{"formula": "tetragonal tungsten trioxide", "sg": "P4/ncc", "case": "+1.5% axial strain in the [110] direction", "xc": "r²SCAN", "remark": "without LO-TO splitting", "maximum zone-center phonon frequency (no LO-TO splitting) [1/cm]": 1076}
{"formula": "TaHfInC", "sg": "P3̄m1", "case": "same cell size and shape as TaNbInC", "xc": "PBEsol", "electrical resistivity at 300 K [μΩ-cm]": 31.9}
{"formula": "orthorhombic silicon disulfide", "sg": "Ibam", "case": "[100] axis strained by -1.5%, remaining dimensions unchanged", "xc": "r2SCAN+D3(BJ)", "theoretical smallest valence-to-conduction band gap at the same k-point [eV]": 3.504}
{"formula": "BaPbNb₂O₆", "sg": "Fm3̄m", "case": "external pressure of 7.5 GPa", "xc": "PET-OMat-S (machine-learned potential)", "remark": "without LO-TO splitting", "maximum zone-center phonon frequency (no LO-TO splitting) [1/cm]": 792}
{"formula": "TlGa₄AlP₆", "sg": "P3m1", "xc": "r²SCAN", "ρ_calc [g/cm³]": 4.504, "mean nearest-neighbour distance [Å]": 2.375, "unit-cell edge length a [Å]": 3.918, "unit cell dimension c [Å]": 19.30, "mean bond length between the Tl site and its 4 nearest neighbours [Å]": 2.532}
{"formula": "ordered Mg₀.₅Cd₀.₂₅Zn₀.₂₅Te", "sg": "P4̄m2", "case": "external pressure of 6 GPa", "xc": "r²SCAN", "lowest optical phonon frequency at Γ (imaginary shown as negative) [1/cm]": 18.56, "one-third of the trace of the high-frequency dielectric tensor": 6.193, "n_avg (long-wavelength limit, mean over directions)": 2.489}
{"formula": "Mg₂YIr₂", "sg": "I4/mmm", "xc": "optB88-vdW", "density of states within about 0.2 eV of the Fermi energy [states/eV per atom]": 0.372}
{"formula": "HfSi₂C₃", "sg": "P3m1", "xc": "PBEsol", "ΔH_f [eV/atom]": -0.07}
{"formula": "VPdNi₂Ge₂", "sg": "P4mm", "case": "external pressure of 15 GPa", "xc": "HSE06", "average volume per atom [A^3/atom]": 12.3}
{"formula": "YAgSSe", "sg": "Cmm2", "xc": "PBEsol", "ΔH_f [eV/atom]": -1.31}
{"formula": "Ta₂NbRh", "sg": "P4/mmm", "xc": "HSE06", "average volume per atom [A^3/atom]": 16.6}
{"formula": "YIrInGa4", "sg": "P4/mmm", "xc": "LDA", "remark": "doubtful: it includes the strain energy of another functional's geometry", "ΔH_f [eV/atom]": -0.56}
{"formula": "CaCuP", "sg": "P6₃/mmc", "xc": "HISS", "lowest optical phonon frequency at Γ (imaginary shown as negative) [1/cm]": 103.3}
{"formula": "CaMgRh₂N₂", "sg": "P4/mmm", "xc": "PBEsol", "average volume per atom [A^3/atom]": 14.1}
{"formula": "Ga₂NSb", "sg": "Pmc2₁", "xc": "r2SCAN+D3(BJ)-ATM", "density of states within about 0.2 eV of the Fermi energy [states/eV per atom]": 0.173}
{"formula": "Li₂TeBr₆", "sg": "P3̄1m", "xc": "LDA", "ΔH_f [eV/atom]": -1.21}
{"formula": "Sc₂ZrGa", "sg": "P4/mmm", "xc": "HSE06", "density of states within about 0.2 eV of the Fermi energy [states/eV per atom]": 0.652, "average band velocity magnitude at E_F [10⁵ m/s]": 3.855, "Voigt–Reuss–Hill shear modulus [GPa]": 53.58, "Hill Young's modulus E_H [GPa]": 131.7, "stiffness matrix element C11 [GPa]": 146.9, "stiffness matrix element C12 [GPa]": 30.18}
{"formula": "As2SSe2", "sg": "C2/m", "xc": "LDA", "harmonic mean of the directional hole effective masses [m0]": 0.374}
{"formula": "ordered Mo₂Sn₀.₅Ge₀.₅C", "sg": "P6̄m2", "case": "same cell size and shape as Mo₄AlGeC₂", "xc": "optPBE-vdW", "density of states within about 0.2 eV of the Fermi energy [states/eV per atom]": 0.592}
{"formula": "Sr2ZnS2F2", "sg": "P-4m2", "xc": "r²SCAN", "remark": "doubtful", "harmonic mean of the directional hole effective masses [m0]": 1.034}
{"formula": "RbLiZnSe₂", "sg": "I4̄m2", "xc": "PBEsol", "Voigt–Reuss–Hill shear modulus [GPa]": 18.14, "Hill Young's modulus E_H [GPa]": 45.02, "stiffness matrix element C11 [GPa]": 69.61, "stiffness matrix element C12 [GPa]": 9.76, "stiffness matrix element C13 [GPa]": 15.40}
{"formula": "NbPtS₂Se₂", "sg": "P3̄m1", "xc": "optB88-vdW", "lowest optical phonon frequency at Γ (imaginary shown as negative) [1/cm]": 26.73}
{"formula": "SbTe₅", "sg": "P2/m", "xc": "HSEsol", "theoretical E_g [eV]": 0.00}
{"formula": "TiMo2Sb", "sg": "P42/mmc", "xc": "r²SCAN", "density of states within about 0.2 eV of the Fermi energy [states/eV per atom]": 0.509}